Simulation summary

Task: estimate the HSE06 (partly with r2SCAN force constants) + T-matrix and Boltzmann transport result for interstitial Fe in 3C-SiC (space group F-43m) (charge +2, no free-carrier scattering, 1e20 defects/cm³) (remark: the same calculation in r2SCAN missed its lab check on dopants that give free carriers; the defect's scattering is probably a little low; may not be converged in the phonon mesh).
Answer: phonon thermal conductivity at 300 K including only the defect's force-constant perturbation and not its mass 368 W/(m·K)